Calculated properties

RPBE//rev-vdW-DF2 gives NbF<sub>5</sub> on the Si-terminated (10-12) surface of NbSi<sub>2</sub> precovered with 16.9 Nb/nm² (slab area 1.53 × 10⁻¹⁴ cm² per cell) (remark: the same calculation in rev-vdW-DF2 missed its lab check on clean surfaces; the surface itself rearranges; an adsorbed state may be short-lived; it may split as it lands; a ligand has nearly left the adsorbed molecule; the layer has a lower arrangement that the search missed; the layer is metastable) a change in adsorption energy from the clean surface (positive if weaker) of -4.40 eV. r²SCAN+rVV10//rev-vdW-DF2 predicts that CH<sub>3</sub>O adsorbed on the (0001) face of ruthenium with an existing adlayer of 2.5 acac/nm² (1.59 nm² cell, acac: acetylacetonate) (remark: the same calculation in rev-vdW-DF2 missed its lab check on clean surfaces; the clean surface's cell may differ in width) has a change in adsorption energy from the clean surface (positive if weaker) of 0.19 eV.